Calculated properties

- D019 Mg3Sn: MACE-MPA-0 (machine-learned potential) softest optical mode frequency at q = 0 (negative if unstable) 73.02 cm-1
- Mg2SiSe6S (R3): PBE+D3(BJ) softest optical mode frequency at q = 0 (negative if unstable) 35.38 cm-1
- CoAl2 (P-3m1): PBEsol softest optical mode frequency at q = 0 (negative if unstable) 172.1 cm-1
- Ru3Co4 (C2/m): PET-OMat-S (machine-learned potential) softest optical mode frequency at q = 0 (negative if unstable) 121.8 cm-1
- NbMoN2 (P-6m2): PBEsol softest optical mode frequency at q = 0 (negative if unstable) 163.9 cm-1
- ordered Mg0.8Zn0.2O (Immm): MACE-MPA-0 (machine-learned potential) softest optical mode frequency at q = 0 (negative if unstable) 124.1 cm-1
- Li2TaNbO6 (R-3): PBEsol (remark: doubtful) softest optical mode frequency at q = 0 (negative if unstable) -81.14 cm-1
- Si3GeSn2 (Imm2): PET-OMat-S (machine-learned potential) softest optical mode frequency at q = 0 (negative if unstable) 47.48 cm-1
- carbon (R-3m), nanosheet, 4 layers: r2SCAN+rVV10 softest optical mode frequency at q = 0 (negative if unstable) -30.35 cm-1
- W2MoSi6 (C222): PET-MAD-S 1.6 (machine-learned potential) softest optical mode frequency at q = 0 (negative if unstable) 150.7 cm-1
- Cu2InAlO4 (C2/m): PBEsol softest optical mode frequency at q = 0 (negative if unstable) 104.4 cm-1
- ordered InP0.5Sb0.5 (R3m): PET-OMat-S (machine-learned potential) softest optical mode frequency at q = 0 (negative if unstable) 37.54 cm-1
- Zr2PdZn (P4/mmm): PET-OMat-S (machine-learned potential) softest optical mode frequency at q = 0 (negative if unstable) 80.04 cm-1
- Ga2AlNP2 (Imm2): PET-OMat-S (machine-learned potential) softest optical mode frequency at q = 0 (negative if unstable) 94.66 cm-1
- YScN2 (P4/mmm): PBEsol softest optical mode frequency at q = 0 (negative if unstable) -166.2 cm-1
- Hg2SSe (P3m1): PBEsol softest optical mode frequency at q = 0 (negative if unstable) 20.74 cm-1
- ordered CoP0.5As0.5 (Pmn21): SevenNet-l3i5 (machine-learned potential) softest optical mode frequency at q = 0 (negative if unstable) 124.1 cm-1
- Fe2CoCu (Pmmm): SevenNet-l3i5 (machine-learned potential) softest optical mode frequency at q = 0 (negative if unstable) 77.82 cm-1
- HfTi4N5 (Immm): PET-MAD-S 1.6 (machine-learned potential) softest optical mode frequency at q = 0 (negative if unstable) 131.7 cm-1
- AgCuIn4 (I422): PET-MAD-S 1.6 (machine-learned potential) softest optical mode frequency at q = 0 (negative if unstable) 49.34 cm-1
- Ga2AlP2As (Imm2): PBEsol softest optical mode frequency at q = 0 (negative if unstable) 83.45 cm-1
- Ta4WC5 (I4/m): PBE softest optical mode frequency at q = 0 (negative if unstable) 79.28 cm-1
- W3Ge2Si4 (C2/m): PET-MAD-S 1.6 (machine-learned potential) softest optical mode frequency at q = 0 (negative if unstable) 151.1 cm-1
- In4AlP3As2 (R3m): PET-OMat-S (machine-learned potential) softest optical mode frequency at q = 0 (negative if unstable) 34.08 cm-1